First-principles data

Compound	Method	Remark	Height of Co above the clean surface's top atoms [Å]	Displacement of Co from the lattice site [Å]	Distance from Co to the nearest Ru [Å]	Bader charge of Co [e]	Largest displacement of a host atom [Å]
Co in place of one Ru atom 4.6 Å below the Ru(10-10) surface	rev-vdW-DF2	a lower magnetic state may have been missed	-4.61	0.02	2.62	0.07	0.04